Compound; Space group; lab value; Functional; Result
Br2FLa; #160; -; HSE06; "calculated direct band gap 5.10 eV; calculated band gap including spin-orbit coupling 4.78 eV; calculated lowest direct energy gap with spin–orbit effects 4.98 eV"
barium vanadium oxide BaV2O6; #12; -; HSE06; "calculated direct band gap 4.07 eV; calculated band gap including spin-orbit coupling 3.92 eV"
calcium iron oxide CaFe5O7; #63; -; HSE06; calculated direct band gap 1.72 eV
C6H14N4O2; #15; -; HSE06; "calculated direct band gap 6.82 eV; calculated band gap including spin-orbit coupling 6.69 eV"
SrY2S4; Fd-3m; SrY2S4 (orthorhombic, Pnma): band gap 3.1 eV; HSE06; "calculated direct band gap 3.61 eV; calculated band gap including spin-orbit coupling 3.51 eV"
LiZrIrSn intermetallic; #216; -; HSE06; "calculated direct band gap 2.63 eV; calculated band gap including spin-orbit coupling 2.14 eV; calculated lowest direct energy gap with spin–orbit effects 2.55 eV"
calcium tin vanadium oxide CaSnV2O8; #12; -; HSE06; "calculated direct band gap 5.07 eV; calculated band gap including spin-orbit coupling 4.66 eV; calculated lowest direct energy gap with spin–orbit effects 5.07 eV"
cesium iron selenide Cs2FeSe2; #72; -; HSE06; calculated direct band gap 2.63 eV
gadolinium copper oxide Gd3CuO6; #2; -; HSE06; calculated direct band gap 2.50 eV
thallium niobium bromide Tl2Nb3Br9; #12; -; HSE06; "calculated direct band gap 1.43 eV; calculated band gap including spin-orbit coupling 1.39 eV; calculated lowest direct energy gap with spin–orbit effects 1.42 eV"
C14H18O12S2Zn; #2; -; r2SCAN+rVV10; calculated direct band gap 2.72 eV
Br2I4In2Np; #12; -; HSE06; calculated direct band gap 1.82 eV